Computed values

Compound & Symmetry & Case & Method & Remark & Calculated energy gap [eV] \\
\hline
Ag3Si & Pmm2 & - & HISS & - & 0.00 \\
Hf2BSe & P63/mmc & - & LDA & - & 0.00 \\
SnGeTiO6 & P312 & - & HSE06 & - & 4.17 \\
ScMoV₄ & F-43m & on the lattice of ScMoCr4 & HISS & - & 0.00 \\
rhombohedral BaBiO₃ & R-3 & +2.25% biaxial strain in the (11-20) plane, other dimensions held & PBEsol & doubtful: the gap is so narrow that the bands may be crossed or inverted & 0.06 \\
SiGe₉ & I-4m2 & +1.6% uniaxial strain along [110], other dimensions held & r²SCAN0 & - & 1.55 \\
Al₄HfTiO₁₀ & Amm2 & - & LDA & - & 3.15 \\
Pb₅Au₂O₈ & I4/mmm & on the lattice of Ba5Au2O8 & HSE12s & - & 1.05 \\
AgIn₃As₂S₂ & P-4m2 & at 4.5 GPa & rSCAN & - & 0.35 \\
gamma-Ge₃N₄ & Fd-3m & -1% uniaxial strain along [001] & HSE06 & - & 3.39 \\
TiNbGe & P-62m & - & optB88-vdW & - & 0.00 \\
Mg₅SSe₄ & I4/mmm & +1.5% biaxial strain in the (001) plane & r2SCAN & - & 2.50 \\